With RPA, on RPBE's structures, we obtain for the (0001) surface plane of intermetallic Sr2PdGa (R3m) a H adsorption energy (RPA) of -0.45 eV.

With RPBE, we obtain for the (001) surface of TaMoN (P4/nmm) a C adsorption energy (RPBE) of 4.07 eV.